Calculated properties

Compound	Symmetry	System	Functional	VBM depth below vacuum [eV]
argutite (germanium dioxide)	-	(210) face, terminated by O over Ge, from the bulk band edges	DFT-r2SCAN	8.20
indium fluoride	R3̄c	(011̄5) face, terminated by a half layer of In over F, from the bulk band edges	DFT-HSE06	12.40
Se₆TiZr₂	C2/m	(201̄) face, terminated by 3 Se over Zr₂Ti, from the bulk band edges	r2SCAN+rVV10	5.74
Al2TeO6	P42/mnm	(110) surface, ending in 3 O over Al4Te2O6, from the bulk band edges	DFT-HSE06	9.36